Compound & Symmetry & Functional & Heat of formation [eV/atom] \\
\hline
Ti$_2$V$_2$O$_7$ & P$\bar{1}$, triclinic & r2SCAN+U & -2.9 \\
CuMg$_{14}$AlO$_{16}$ & Pmmm, orthorhombic & HSE & -2.7 \\